First-principles data

ωB97M-V/SMD//B3LYP-D4 with no outer waters run on [La(C6H6O7)(H2O)7]+ in aqueous media, capped square antiprismatic, singlet, ligand bound by 2 carboxyl O, protonated at alcohol O and carboxyl O; ligand, in any protonation state: citrate finished: minimum Wiberg bond order between La and a carboxyl O of the ligand = 0.31, highest La–O(carboxyl) Wiberg bond order = 0.33, min. La–O(aqua) Wiberg bond order (WBO) = 0.18, largest La–O(water) Wiberg bond index = 0.25